We ran MACE-MPA-0 (machine-learned potential) on ZrRhCuSn [F-43m] and found that its shear modulus (Hill average) is 32.07 GPa, its Young's modulus (Hill average) is 90.14 GPa, its elastic constant C11 is 172.1 GPa, its elastic constant C12 is 151.7 GPa, its elastic constant C44 is 65.59 GPa and its Poisson's ratio (Hill average) is 0.405.
We ran DFT (PBEsol) on Y2ScZn3 [P4/mmm] and found that its bulk modulus is 72 GPa.
We ran hybrid DFT (HSE06) on As$_2$EuMg$_2$ [P$\bar{3}$m1] and found that its volume is 25 Å³/atom.
When PbSbY$_2$Zr$_2$ [Imma] is calculated with HSE12s, the computed band gap is 0.0 eV.